Simulation summary

- isolated neutral K–Sn atom pair, lowest electronic state found, relative to the separate atoms: scalar-relativistic ωB97M-V (remark: not checked against measurements) E_int at R = 2 Å 4.367 eV, E_int at R = 2.2 Å 2.097 eV, E_int at R = 2.4 Å 0.478 eV, E_int at R = 2.6 Å -0.491 eV, E_int at R = 2.8 Å -1.013 eV
- IrSi (Pnma), free-standing 0.63 nm thick (001) film, 8 atomic layers, both faces Si-terminated and cut 0.89 Å above the next Ir layer, 300 K, current along [010]: RPBE on rescaled r2SCAN geometries (remark: not checked against measurements) ballistic conductance per unit width G/W 3.96 G₀/nm, ballistic conductance per unit area 0.484 ×10¹⁵ S/m², ballistic conductance per unit area relative to bulk 0.717, σ/σ_bulk in the constant relaxation time approximation with τ = τ_bulk 0.576
- TiO2:Zr (rutile, 1 Zr_Ti in 8 f.u.), (110) film clamped to the lattice of IrO2, space group P1: r2SCAN+rVV10 (remark: not checked against measurements; for one orientation of the dopants) effective number of nearest neighbors around Zr 5.7, largest zirconium shift from the ideal position 0.18 Å, largest oxygen shift from the ideal position 0.18 Å
- F-covered Si(111), reaction H2(g) + F* → H* + HF(g) (exchange with a surface group; the two bonds swap partners) at a surface Si atom, 1.15 nm² cell: r2SCAN+rVV10 H-Si bond length of the newly formed bond in the product 1.49 Å
- PdTe2 (P-3m1), r2SCAN structure: LAK (remark: without dispersion, so weakly bound layers or chains may lie too far apart) product of bulk resistivity and electron mean free path for current along a, with constant mean free path 13.5 ×10⁻¹⁶ Ω m², ρ₀λ product along c (constant mean free path approximation) 15.1 ×10⁻¹⁶ Ω m², resistivity times electron mean free path (same λ for all states, from the directional mean of the conductivity) 14.0 ×10⁻¹⁶ Ω m²
- bare monoclinic ZrO2(-111), O atom (bonded to H and C, and to Zr of the surface; donating an H bond to O) of intact adsorbed EtOH, coverage 0.75 per nm²: r2SCAN ΔSCF on r2SCAN+rVV10 geometries (remark: not checked against measurements) core-level O 1s binding-energy shift (relative to O bonded to H and C in gaseous EtOH) -1.07 eV, initial-state part of the O 1s shift (relative to O bonded to H and C in gaseous EtOH) 1.19 eV, final-state (screening) part of the O 1s shift (relative to O bonded to H and C in gaseous EtOH) -2.26 eV
- amorphous In-Zn oxide (In:Zn = 1:1), O atom (bonded to 2 In and 2 Zn at 1.97 to 2.19 Å), defect-free, quenched sample 1: r2SCAN with semicore states (remark: such values missed their lab check; a learned potential made the glass) NQCC C_Q for ¹⁷O -1.14 MHz
- wurtzite Al0.67Sc0.33N(0001) sandwiched between short-circuited Ru(0001) electrodes, 8 cation planes thick, ordered alloy with zigzag chains of the rarer cation, hcp Ru strained to fit the film, abrupt single-domain model: PBEsol with a finer k-mesh on r2SCAN+rVV10 geometries (remark: the same calculation in HSE06 missed its lab check) Schottky barrier for electrons Φ_Bn (P away from the contact) 1.17 eV, E_C − E_F at the interface that the polarisation points towards 1.44 eV, hole Schottky barrier height with polarization pointing away from the interface 1.68 eV, E_F − E_V at the interface that the polarisation points towards 1.42 eV
- gaseous InCl(NH3), name: amminechloroindium: ωB97X-D3(BJ) Hirshfeld atomic charge of In 0.27 e, Hirshfeld atomic charge of Cl -0.40 e, ammine ligand charge (Hirshfeld) 0.13 e
- Co(0001) (clean surface), ordered monolayer of the phosphonic acid C8H19O3P (R-PO(OH)2 → RPO3* + H2, R = octyl), 3.17 molecules per nm², 1 per cell: optB88-vdW on rev-vdW-DF2 geometries (remark: not checked against measurements; noisy by about 0.05 eV) work function of the surface without the monolayer 5.23 eV
- adlayer of MoCp on Si-terminated hexagonal MoSi2(10-11), 1.07 nm² cell: r2SCAN+rVV10//rev-vdW-DF2 (remark: not checked against measurements; the surface itself rearranges; may be far too high, as forms that rebuild the surface were set aside) mean energy of formation per adsorbate from Mo(s), CH4(g) and H2(g) at 5.6 per nm² 6.36 eV
- scission of surface-bound CHCHCH into surface-bound C2H2 and CH on the Al/Rh termination of RhAl(110): harmonic transition-state theory on optB88-vdW//rev-vdW-DF2 (remark: the same calculation in rev-vdW-DF2 missed its lab check on barriers; the saddle has no imaginary mode on a rigid slab; the barrier may be too low, as DFT didn't follow the whole path) base-10 logarithm of the forward reaction rate constant in s⁻¹ at 200 °C 1.4, base-10 logarithm of the forward reaction rate constant in s⁻¹ at 300 °C 3.5, base-10 logarithm of the forward reaction rate constant in s⁻¹ at 400 °C 4.9, common logarithm of the rate constant of the back reaction in s⁻¹ per site, at 300 °C and unit coverages 3.7
- the reaction C6H6* → cyclo[CCHCHCHCHCH]* + H* on Ir(111): harmonic transition-state theory on RPBE//rev-vdW-DF2 base-10 logarithm of the forward reaction rate constant in s⁻¹ at 200 °C 1.6, base-10 logarithm of the forward reaction rate constant in s⁻¹ at 300 °C 3.7, base-10 logarithm of the forward reaction rate constant in s⁻¹ at 400 °C 5.2, common logarithm of the rate constant of the back reaction in s⁻¹ per site, at 300 °C and unit coverages 7.4, log10 of the reactive sticking probability at 300 °C -10.2
- AlHCl2(a) → AlHCl(a) + Cl(a) on CoAl(110)-Al/Co: rev-vdW-DF2 (remark: this method puts whole depositions too far uphill) reaction energy with each species adsorbed separately -0.30 eV
- intermetallic WPt2 (Immm, orthorhombic), axes a < b < c: RPBE + Boltzmann transport with electron-phonon scattering (remark: the same calculation in r2SCAN missed its lab check on Hall coefficients for a constant mean free path; so anisotropic that a polycrystal's value can lie far from the mean) ordinary R_H (B ∥ a, B → 0, 295 K) 4.39 ×10⁻¹⁰ m³/C, normal Hall coefficient at 295 K (low field along b, negative for n-type conduction) 2.22 ×10⁻¹⁰ m³/C, ordinary Hall coefficient R_0 in the low-field limit (T = 295 K, H ∥ c, negative for electrons) 3.63 ×10⁻¹⁰ m³/C, directionally averaged low-field Hall coefficient R_0 at T = 295 K 3.41 ×10⁻¹⁰ m³/C, Hall mobility μ_H limited by electron-phonon scattering (T = 295 K, from orientationally averaged quantities) 20 cm2/V·s
- a stack of MoSe2, WSe2 and WSe2 (bottom to top) in AbA BcB AbA stacking, sites lettered from the bottom, anions in capitals, strained to a common lattice: r2SCAN+rVV10 (remark: not checked against measurements) layer 2 contribution to the CBM (layers counted from the bottom) 0.00 %, layer 3 contribution to the CBM (layers counted from the bottom) 0.00 %
- amorphous In-Ga-Zn oxide (In:Ga:Zn = 2:1:3), Zn atom (bonded to 5 O at 1.92 to 2.50 Å), defect-free, quenched sample 1: HSE06 on r2SCAN geometries (remark: such values missed their lab check; a learned potential made the glass) ⁶⁷Zn quadrupolar coupling constant C_Q -22.8 MHz
- gaseous HfF4⁺, doublet, cation of: hafnium tetrafluoride: ωB97X-D3(BJ) ZPVE 0.198 eV, smallest harmonic wavenumber 60 1/cm, largest harmonic wavenumber 738 1/cm
- gas-phase dissociative electron attachment e⁻ + norbornadiene → C7H7⁻ (SMILES C1=CC2C=C[C]1C2) + H, parent molecule: bicyclo[2.2.1]hepta-2,5-diene: ωB97M-V//ωB97X-D3(BJ) (remark: not checked against measurements) thermodynamic energy threshold E_thr at 0 K 4.02 eV
- gas-phase dissociative ionization e⁻ + HfCp2Cl2 → HfCpCl2 + Cp⁺ + 2 e⁻: r2SCAN-D4//ωB97X-D3(BJ) (remark: not checked against measurements) thermodynamic energy threshold E_thr at 0 K 11.92 eV
- single Sr adatom on freestanding graphene with a trivacancy (V3): RPBE on r2SCAN+rVV10 geometries (remark: the same calculation in r2SCAN+rVV10 missed its lab check; the saddle is unconfirmed) saddle-point energy for passing through, measured from the free-atom limit -0.30 eV, E_TS for penetration vs. adatom on the pristine sheet 0.06 eV
- Al-site Co at the [1-10] symmetric tilt Σ3 (111) grain boundary in CsCl-type NiAl, one solute atom per 0.57 nm²: GGA-PBEsol (remark: not checked against measurements) ΔW_sep per solute atom (Rice-Wang), solute at the most stable site of either fracture surface, negative for embrittlement -0.20 eV
- InGaZnO4 (R3m) with W on 25% of the Zn sites (3.1×10²¹ cm⁻³), crystal with Ga and Zn in separate layers, periodic array of neutral dopants, at the undoped r2SCAN lattice, site symmetry m, no spin-orbit coupling: r2SCAN meta-GGA (remark: not checked against measurements; another form is close in energy, and other methods may prefer it; its carriers are neither clearly free nor bound; the valence band edge is ill-defined) doping-induced valence-band-edge shift ΔE_v for the lowest split component (majority spin) -1.170 eV, majority-spin spectral weight of the lowest VBM sublevel 8 %, dopant-induced shift ΔE of the second-lowest sublevel of the majority-spin valence-band edge -1.062 eV, VBM spectral weight in the second lowest of its split levels (majority spin) 7 %, shift on doping of the third-lowest level into which the valence band edge splits (majority spin) -0.941 eV, spectral weight of the third-lowest level into which the valence band edge splits (majority spin) 9 %
- C_i at the bcc Mo Σ33 (-2 -13 5)/(-3 -3 2) asymmetric boundary (33.6°), site ranked 40 of 76 from the most stable by a learned potential, 0.72 solute atoms per nm²: PBEsol + Landauer transport (remark: the same calculation in r2SCAN missed its lab check on pure metals' clean boundaries) ΔRA relative to the clean boundary 0.066 fΩ m², areal resistance 0.879 fΩ m², average probability that an electron coming from the (-2 -13 5) grain is reflected 52.8 %, average probability that an electron coming from the (-3 -3 2) grain is reflected 52.1 %, G/A (Landauer) 0.5967 ×10¹⁵ S/m²
- CH3NC(CH2)NCH2(a) → CH3NC(CH2)N(a) + CH2(a) at the Si-terminated NiSi2(111) surface: harmonic transition-state theory on r2SCAN+rVV10//rev-vdW-DF2 (remark: the same calculation in rev-vdW-DF2 missed its lab check on barriers) base-10 logarithm of the forward reaction rate constant in s⁻¹ at 200 °C 1.5, base-10 logarithm of the forward reaction rate constant in s⁻¹ at 300 °C 3.5, base-10 logarithm of the forward reaction rate constant in s⁻¹ at 400 °C 5.0, common logarithm of the rate constant of the back reaction in s⁻¹ per site, at 300 °C and unit coverages 4.5
- amorphous In-Ga-Zn-O (In:Ga:Zn = 3:1:2), O atom (bonded to 2 In and 1 Ga at 1.83 to 2.28 Å), defect-free, quenched sample 7: r2SCAN with semicore states (remark: such values missed their lab check; a learned potential made the glass) NQCC C_Q for ¹⁷O 4.80 MHz
- 2H-MoS2 (P63/mmc) substitutionally doped with arsenic to 7.7×10²⁰ cm⁻³ (2.08% of the sulfur sites), bulk layered crystal, periodic array of neutral dopants, at the undoped r2SCAN+rVV10 lattice, no spin-orbit coupling: r2SCAN on r2SCAN+rVV10 geometries (remark: not checked against measurements) Fermi level depth below the valence band maximum (undoped host, rigid-band approximation, same hole concentration) 0.382 eV, Fermi-level density of states N(E_F) for the same number of holes in rigid host bands 3.4e+21 per eV per cm³
- bare Rh(111), O atom (bonded to Ru, and to 2 Rh of the surface; one of 2 alike) of intact adsorbed RuO4, coverage 1.01 per nm²: r2SCAN ΔSCF on r2SCAN+rVV10 geometries (remark: its lab check passed, but had no case like this; partly dissociated, with a bond stretched by over 18%; at best metastable, as a reacted form is lower) O 1s core-level binding energy (CLBE, Fermi-level reference, aligned to one measured peak) 529.57 eV
- dipolar dissociation (DD) channel e⁻ + TiH2Cl2 → H⁻ + [TiHCl2]⁺ + e⁻ (gas phase): ωB97M-V//ωB97X-D3(BJ) (remark: not checked against measurements; a ground state's spin is unsure) thermodynamic energy threshold E_thr at 0 K 10.19 eV
- ferroelectric Pca2_1 Hf0.5Zr0.5O2(111) film sandwiched between Ru(0001) electrodes under short-circuit conditions, 6 cation planes thick, ordered alloy, hcp Ru strained to fit the film, abrupt single-domain model, polarization counted from cubic fluorite, with W in place of all the outermost cations and 1 O added for each outermost cation at its top interface, polarized toward the top interface: TASK on r2SCAN+rVV10 geometries (remark: not checked against measurements; the film became distorted at an interface) out-of-plane internal field E_int in the film (positive if parallel to the polarization) -2.8 MV/cm
- solid Hf(C12H20N)(C7H7) (C12H20N has SMILES CC(C)(C)c1ccc(C(C)(C)C)[n-]1, C7H7 has SMILES C1=CC=C[CH-]C=C1), molecular crystal, space group P21/c, 4 formula units per primitive cell, hypothetical packing copied from the Zr analogue: rev-vdW-DF2 mass density 1.746 g/cm^3, length of the crystallographic unique axis 29.567 Å
- La/F co-substituted tetragonal Hf0.5Zr0.5O2 of space group P42/nmc, with La on 12.5% of cation sites and F on 6.25% of anion sites, stress-free, one quasi-random Hf14Zr14La4O60F4 cell: DFT-LDA (remark: the same calculation in r2SCAN+rVV10 missed its lab check; the tetragonal cell is distorted, and is tetragonal only on average) total energy relative to the ferroelectric orthorhombic phase (Pca21) 4.1 meV per formula unit